Calculated properties

- Cs2RbInF6 (space group Fm-3m): HSE calculated smallest direct gap 7.92 eV
- Ra2AgBi (space group Fm-3m, cubic): r²SCAN density 7.90 g cm⁻³, energy above the lowest-energy combination of other phases 54 meV atom⁻¹, cohesive energy 2.70 eV per atom
- CsGaSe2 (space group C2/c): r²SCAN smallest principal effective mass of holes 1.42 mₑ, largest principal effective mass of holes 20.52 mₑ, hole density-of-states effective mass 3.43 mₑ, splitting between the top two valence bands at the VBM 0.28 eV, minimum VB1–VB2 splitting over states near the VBM 0.12 eV, abs(Ev↑ − Ev↓) 0.00 eV
- ThAu2 (space group P6/mmm, hexagonal): linear response in PBEsol λe-ph 0.34
- BaHgO2 (space group R-3m, rhombohedral): r²SCAN+rVV10 net magnetic moment μ 0.00 μB per atom
- LiBiSb2 (space group P4/mmm, tetragonal), wavelength: 300, thickness: 10: PBEsol, from the optical spectrum Drude plasma energy ħω_p 9.26 eV
- CsTl2BiF6 (space group Pmmm, orthorhombic): HSE net magnetic moment μ 0.00 μB per atom
- CsMgH3 (space group Pm-3m, cubic), carriers: holes: full matrix elements in PBEsol, on HSE06's bands μp (full-matrix-element calculation) 150 cm2/V·s